Within r²SCAN+D3(BJ), CdHgZn2S4 in R3m is found to have a calculated smallest direct gap of 1.076 eV.

Ga2Al2N3P in Cmm2, No. 35 (+1% isotropic strain within the (001) plane) was studied in HSE, where its calculated smallest direct gap equals 0.951 eV.

Ba2PdPtH8 in C2/m, No. 12 was studied in HSE12+SOC, where its calculated smallest direct gap equals 3.514 eV and its hole mass (harmonic mean over directions) equals 0.650 m_e.

Within PBE0, bismuth orthophosphate (BiPO4) in Cmcm, No. 63 is found to have a calculated smallest direct gap of 6.240 eV.